1. NiFeOF3 (space group P-421m): a test of r²SCAN+U's magnetic order (no splitting calculated) average altermagnetic spin splitting (HSE06) 0.000 eV
2. CsCuPdF₆ (space group C2/c): a study of an altermagnet's splitting in HSE06 (with r²SCAN's k-mesh correction) average altermagnetic spin splitting (HSE06) 0.028 eV
3. SrGaOsO5 (space group C2/c): a test of r²SCAN's magnetic order (no splitting calculated) average altermagnetic spin splitting (HSE06) 0.000 eV
4. BaMnSb₂ (space group Imm2): a study of an altermagnet's splitting in HSE06 (with r²SCAN+rVV10's k-mesh correction) (remark: from a coarse k-mesh) average altermagnetic spin splitting (HSE06) 0.006 eV
5. TlVI₃ (space group P6₃/mmc): a test of r²SCAN+rVV10's magnetic order (no splitting calculated) average altermagnetic spin splitting (HSE06) 0.000 eV
6. Cs₂IrCl₆ (space group I4/mmm): a test of r²SCAN+rVV10's magnetic order (no splitting calculated) average altermagnetic spin splitting (HSE06) 0.000 eV
7. orthorhombic YMnO₃ (space group Pnma): a study of an altermagnet's splitting in HSE06 (with r²SCAN's k-mesh correction) (remark: from a coarse k-mesh) average altermagnetic spin splitting (HSE06) 0.014 eV
8. K₂FeVS₄ (space group P4₂22): a study of an altermagnet's splitting in HSE06 (with r²SCAN's k-mesh correction) (remark: from a coarse k-mesh) average altermagnetic spin splitting (HSE06) 0.120 eV
9. MoBr2Cl (space group C2/c): a test of r²SCAN+U+rVV10's magnetic order (no splitting calculated) average altermagnetic spin splitting (HSE06) 0.000 eV
10. Cu₃MnS₄ (space group P4̄3m): a test of r²SCAN's magnetic order (no splitting calculated) average altermagnetic spin splitting (HSE06) 0.000 eV
11. CaMn₂Sb₂ (space group I4₁md): a test of r²SCAN's magnetic order (no splitting calculated) average altermagnetic spin splitting (HSE06) 0.000 eV
12. KCrBr₃ (space group Cc): a study of an altermagnet's splitting in HSE06 (with r²SCAN+U+rVV10's k-mesh correction) average altermagnetic spin splitting (HSE06) 0.065 eV
13. ordered CoI₁.₅Cl₀.₅ (space group I4₁/acd): a test of r²SCAN+rVV10's magnetic order (no splitting calculated) average altermagnetic spin splitting (HSE06) 0.000 eV
14. CoBO3 (space group R-3c): a test of r²SCAN+U's magnetic order (no splitting calculated) average altermagnetic spin splitting (HSE06) 0.000 eV
15. CoF₃ (space group I4₁/amd): a study of an altermagnet's splitting in HSE06 (with r²SCAN+U's k-mesh correction) average altermagnetic spin splitting (HSE06) 0.045 eV
16. NiMnSe₂ (space group Pmma): a study of an altermagnet's splitting in HSE06 (with r²SCAN's k-mesh correction) (remark: from a coarse k-mesh) average altermagnetic spin splitting (HSE06) 0.170 eV
17. Ca₅Mn₂AgBi₅ (space group C2): a study of an altermagnet's splitting in HSE06 (with r²SCAN+rVV10's k-mesh correction) average altermagnetic spin splitting (HSE06) 0.031 eV
18. MnNb₂S₄ (space group C2): a test of r²SCAN+rVV10's magnetic order (no splitting calculated) average altermagnetic spin splitting (HSE06) 0.000 eV
19. Na₃VCl₆ (space group P2₁/c): a test of r²SCAN's magnetic order (no splitting calculated) average altermagnetic spin splitting (HSE06) 0.000 eV
20. CoCrO₂(OH)₂ (space group Fdd2): a test of r²SCAN+U's magnetic order (no splitting calculated) average altermagnetic spin splitting (HSE06) 0.000 eV
21. MnICl (space group Pmn2₁): a study of an altermagnet's splitting in HSE06 (with r²SCAN+U+rVV10's k-mesh correction) average altermagnetic spin splitting (HSE06) 0.042 eV
22. FeTiSiO5 (space group C2/c): a test of r²SCAN's magnetic order (no splitting calculated) average altermagnetic spin splitting (HSE06) 0.000 eV
23. hauerite (MnS2) (space group Pa-3): a test of r²SCAN+rVV10's magnetic order (no splitting calculated) average altermagnetic spin splitting (HSE06) 0.000 eV
24. Na₃V₃O₈ (space group P3̄m1): a test of r²SCAN+U's magnetic order (no splitting calculated) average altermagnetic spin splitting (HSE06) 0.000 eV
25. Fe(SO₄)F (space group C2/c): a test of r²SCAN+U's magnetic order (no splitting calculated) average altermagnetic spin splitting (HSE06) 0.000 eV
26. CoMnO(PO₄) (space group C2/c): a study of an altermagnet's splitting in HSE06 (with r²SCAN's k-mesh correction) (remark: from a coarse k-mesh) average altermagnetic spin splitting (HSE06) 0.075 eV
27. RbAgCuF₆ (space group C2/c): a study of an altermagnet's splitting in HSE06 (with r²SCAN's k-mesh correction) (remark: from a coarse k-mesh) average altermagnetic spin splitting (HSE06) 0.030 eV
28. Mn₂CrI₆ (space group Pnnm): a study of an altermagnet's splitting in HSE06 (with r²SCAN+U+rVV10's k-mesh correction) average altermagnetic spin splitting (HSE06) 0.049 eV
29. Sr2OsO5 (space group C2/c): a study of an altermagnet's splitting in HSE06 (with r²SCAN's k-mesh correction) average altermagnetic spin splitting (HSE06) 0.020 eV
30. ordered Na₀.₅Li₀.₅OsO₃ (space group Pc): a study of an altermagnet's splitting in HSE06 (with r²SCAN's k-mesh correction) average altermagnetic spin splitting (HSE06) 0.052 eV
31. CsCoF₄ (space group P4/mmm): a test of r²SCAN+U's magnetic order (no splitting calculated) average altermagnetic spin splitting (HSE06) 0.000 eV
32. Na2CuMnCl6 (space group P21/c): a study of an altermagnet's splitting in HSE06 (with r²SCAN+rVV10's k-mesh correction) (remark: from a coarse k-mesh) average altermagnetic spin splitting (HSE06) 0.031 eV